We ran r²SCAN on an O atom (neighbours Ga at 1.90 Å (which has 3 O), Zn at 1.97 Å (4 O), Zn at 2.02 Å (4 O), Zn at 2.05 Å (4 O); 2.77 Å from the defect) at an O vacancy (charge +1; the missing O was bonded to 1 Ga and 3 Zn; nearest metals Ga at 1.7 Å, Zn at 1.8 Å, Zn at 2.6 Å, Zn at 2.6 Å and Zn at 3.5 Å) in a-GaZnO (Ga:Zn = 1:2) (remark: not checked against measurements; a learned potential made the glass; this form is never the stable one in HSE06) and found that its isotropic component of the ¹⁷O hyperfine tensor is -62.0 MHz, its ¹⁷O hyperfine coupling A_xx (smallest-magnitude principal value) is -49.8 MHz, its ¹⁷O hyperfine coupling A_yy (intermediate-magnitude principal value) is -50.0 MHz and its ¹⁷O hyperfine principal value (largest in magnitude) is -86.1 MHz. When the reaction cyclo[CH2CH2CH2CHCH]* → cyclo[CH2CH2CHCHCH]* + H* on Al-terminated RuAl(100) is calculated with rev-vdW-DF2 (remark: this method missed its lab check), the activation energy (E_a) relative to the adsorbed reactant state is 0.90 eV and the TS energy vs. gas-phase reactant is -0.15 eV. When the hcp Ru(0001) / 7.2 F atoms per nm² / CsCl-type RuAl(110) junction (listed from the bottom up, matched at 15:8 surface cells, strained by up to 2%, close-packed rows parallel) is calculated with r²SCAN (remark: an idealized interface; a lower structure may exist), the areal Bader charge density of the F is -6.9 e/nm². We ran harmonic transition-state theory on r2SCAN+rVV10//rev-vdW-DF2 on the conversion of Rh(CH3CH(CH2)CH3)Cl2 + H to RhCl2 + CH3CH(CH3)CH3 (all species adsorbed) on the Al/Rh termination of RhAl(110) (remark: the same calculation in rev-vdW-DF2 missed its lab check on barriers) and found that its log10 k_fwd (s⁻¹ per site, unit coverages) at 200 °C is 5.3, its log10 k_fwd (s⁻¹ per site, unit coverages) at 300 °C is 6.7, its log10 k_fwd (s⁻¹ per site, unit coverages) at 400 °C is 7.8 and its log10 of the reverse rate constant in s⁻¹ at 300 °C, per site at unit coverages is 2.1. When the gas-phase reaction YCp3 + H2O → YCp2(OH) + CpH is calculated with PBE0-D3(BJ) (remark: not checked against measurements), the reaction enthalpy at 298 K is 25.2 kJ mol⁻¹ and the reaction entropy change at 298 K, 1 bar is 72 J/(mol K). When a full inhibitor layer of (dimethylamino)trimethylsilane (bound by SiMe3(NMe2) + H* → SiC3H9* + C2H7N) on amorphous Si2N2O (1.7 NH2/nm², 3.4 OH/nm², 3.4 NH/nm²) (1.18 nm² cell, 2.5 molecules per nm²) is calculated with r2SCAN+rVV10 (remark: one patch of a glass that a learned potential made; the slab has a lower form), the top of the occupied states of the slab on the absolute (vacuum) energy scale is -4.98 eV and the E_CBM − E_vac of the slab is -0.66 eV. When an unsupported 6-cation-layer (001) slab cleaved from ferroelectric o-Hf0.5Zr0.5O2 (Pca21) (polar axis c, Hf and Zr in alternate planes, 1×2 cell, with 2 × (OH⁻ added on the positive face and H⁺ added on the negative face), doped with 1 Si for Hf per 53 Å² cell, dopants in the outermost cation layer at the polarization's positive face) is calculated with one-shot HSE06 on r2SCAN+rVV10 orbitals and geometries (remark: the same calculation in r2SCAN+rVV10 missed its lab check; the doped film is only metastable with the dopants in the middle), the Si segregation energy relative to the slab centre (negative if favourable) is -1.095 eV per Si. When Cu on the Ni site at the Σ11 (113)[1-10] symmetric tilt grain boundary in fluorite NiSi2 (one solute atom per 0.72 nm²) is calculated with RPBE (remark: not checked against measurements), the min E_seg vs. substitutional solute in bulk NiSi2 (E_seg < 0: segregation favored) is -0.42 eV. We ran HSE06 on r2SCAN geometries on an O atom (bonded to 2 Ga and 1 Zn at 1.81 to 2.02 Å) in amorphous In-Ga-Zn oxide (In:Ga:Zn = 1:3:2) (defect-free, quenched sample 7) (remark: such values missed their lab check; a learned potential made the glass) and found that its oxygen-17 quadrupolar coupling C_Q is 3.85 MHz. When Al_6 cluster on α-cristobalite SiO2(101) with 4.9 single silanols per nm² (unreacted with the surface) is calculated with rev-vdW-DF2 (remark: the same calculation in r2SCAN+rVV10 missed its lab check; may include a change of the surface itself; rests on an intact structure that is metastable against reacting with the surface; the flat form isn't level), the energy of the heaped or upright form less the flat-lying form is -0.66 eV. When interfacial Sn in the Cu(111)/Ti-TiN(111) coincidence interface (Ti-terminated TiN) (one solute atom per 0.66 nm², matched at 4:3 surface cells, rotated by 30°, TiN strained by -2.4% and -2.4%) is calculated with r²SCAN (remark: this method missed its lab check; an idealized interface, with no sites tried inside the TiN; the conductor would break within itself first), the change in ideal work of separation per segregant atom, Rice-Wang thermodynamic model, segregant on the Cu fracture surface (negative if embrittling) is -1.15 eV and the solute-induced change in work of separation, with the solute on the Cu side after fracture is -0.28 J/m2. When Ca2In (Pnma) (r2SCAN structure, axes b < a < c) is calculated with GGA-PBEsol, the ballistic conductance per unit area across the (001) plane is 0.149 ×10¹⁵ S/m², the ballistic conductance per unit area across the (100) plane is 0.217 ×10¹⁵ S/m², the ballistic conductance per unit area across the (010) plane is 0.249 ×10¹⁵ S/m², the ballistic conductance per unit area across the (110) plane is 0.231 ×10¹⁵ S/m², the ballistic conductance per unit area across the (101) plane is 0.191 ×10¹⁵ S/m² and the ballistic conductance per unit area across the (011) plane is 0.227 ×10¹⁵ S/m². We ran HISS on a Ti-for-Hf substitution in m-HfO2 (net spin 0 μB at charge 0 and 1 μB at charge -1) (remark: such barriers missed their lab check, and real ones can be far lower) and found that its classical barrier for electron capture at charge state 0 (configuration-coordinate diagram) is 0.49 eV and its Marcus barrier for conduction-band electron capture by the 0 charge state is 0.52 eV. When the gas-phase reaction NbCl4(NHtBu) → NbCl4 + NHtBu is calculated with a collision-limit estimate on ωB97M(2)//PBE0-D3(BJ) (remark: not checked against measurements), the upper-bound log10 k(p→∞) at 200 °C, with k in s⁻¹ is -9.8, the upper-bound log10 k(p→∞) at 300 °C, with k in s⁻¹ is -4.6 and the upper-bound log10 k(p→∞) at 400 °C, with k in s⁻¹ is -1.0. We ran PBE0-D3(BJ)//ωB97X-D3(BJ) on the gas-phase dissociative electron attachment e⁻ + tBuNHNH2 → CH3C(CH2)(CH3)NHNH2 + H⁻ (parent molecule: tert-butylhydrazine) (remark: not checked against measurements) and found that its thermodynamic energy threshold E_thr at 0 K is 3.56 eV. We ran GGA-PBEsol on the band of the Si-H stretch of SiH2 bonded to C and Si (2 modes per cell) at the reacting site after the step SiH3CH3(g) → SiH2CH3* + H* (at two bonded surface atoms (bare Si and bare Si)) on otherwise H-covered Si(110) (1.3 nm² cell) (remark: the product may have lower forms) and found that its bond length averaged over the stretching bonds is 1.502 angstrom. When Zn(C2H5)2 adsorbed on Ni(111) is calculated with optB88-vdW//rev-vdW-DF2 (remark: the same calculation in rev-vdW-DF2 missed its lab check; some starts fell apart, so it may be short-lived), the adsorption energy ΔE_ads (exothermic negative) is -1.20 eV and the formation energy relative to Zn(s), CH4(g) and H2(g) is 2.51 eV. We ran G₀W₀@r2SCAN + r2SCAN relaxation energies on Mo on Ga's site in GaAl7N8 (Cm) (an ordered alloy) (remark: less sure for a partly filled d or f shell; an unsure finite-size correction; the host's gap may be too narrow; not converged with the cell's size; not checked against measurements) and found that its E(3+/2+) - E_VBM is 1.27 eV. We ran r2SCAN with semicore states on an O atom (bonded to 3 In and 1 Zn at 1.92 to 2.23 Å) in amorphous In-Ga-Zn oxide (In:Ga:Zn = 3:1:2) (defect-free, quenched sample 1) (remark: such values missed their lab check; a learned potential made the glass; the sign means little, as η is near 1) and found that its oxygen-17 quadrupolar coupling C_Q is 1.42 MHz. When the reaction Rh(EtCp)(chd)* → Rh(chd)* + (EtCp)* on Rh(111) (chd: 1,3-cyclohexadiene) is calculated with RPBE//rev-vdW-DF2 (remark: the path may rise further; only an estimate, as no saddle converged), the TS energy vs. gas-phase reactant is 1.19 eV. When a Ga atom (bonded to 4 O; 2.71 Å from the defect) at interstitial H (charge -1; as H on metal; nearest metals In at 1.8 Å, Ga at 2.2 Å, Ga at 2.7 Å, Zn at 3.1 Å and In at 3.1 Å) in In-Ga-Zn oxide (amorphous, 1:2:1 metal atomic ratio) is calculated with LAK on r2SCAN geometries (remark: such values missed their lab check; a learned potential made the glass; usually not the lowest form at this charge), the ⁷¹Ga quadrupolar coupling constant C_Q is -22.6 MHz. When scission of chemisorbed SiClCH3 into adsorbed SiCH3 and adsorbed Cl on CsCl-type RuSi(110) with Ru/Si termination is calculated with harmonic transition-state theory on optB88-vdW//rev-vdW-DF2 (remark: the same calculation in rev-vdW-DF2 missed its lab check on barriers), the log₁₀ of the forward rate constant k_f (s⁻¹) at 200 °C is 7.2, the log₁₀ of the forward rate constant k_f (s⁻¹) at 300 °C is 8.1, the log₁₀ of the forward rate constant k_f (s⁻¹) at 400 °C is 8.8 and the log10 of the reverse rate constant in s⁻¹ at 300 °C, per site at unit coverages is 12.0. When a substitutional Au atom in diamond (C) (neutral, 3 unpaired electrons, 1e20 defects/cm³) is calculated with PBEsol (partly with r2SCAN force constants) + T-matrix and Boltzmann transport (remark: the same calculation in r2SCAN missed its lab check; leaves out scattering by the defect's spin or reorientation; from a small supercell, whose images affect the defect strongly), the lattice contribution to the thermal conductivity at 200 K is 493 W m-1 K-1, the lattice contribution to the thermal conductivity at 400 K is 447 W m-1 K-1 and the lattice contribution to the thermal conductivity at 600 K is 402 W m-1 K-1. We ran r²SCAN on an O atom (bonded to 1 In, 1 Ga and 2 Zn; to 1 In and 2 Zn without the defect; 3.22 Å from the defect) at an O vacancy holding two H (charge +2; as one H on metal and a hydroxyl; the missing O was bonded to 3 In and 1 Zn; nearest metals In at 2.0 Å, Zn at 2.1 Å, In at 2.3 Å, In at 2.7 Å and Ga at 3.1 Å) in amorphous In-Ga-Zn oxide (In:Ga:Zn = 4:2:3) (remark: such values missed their lab check; a learned potential made the glass) and found that its oxygen-17 quadrupolar coupling C_Q is -1.09 MHz and its EFG tensor asymmetry is 0.57.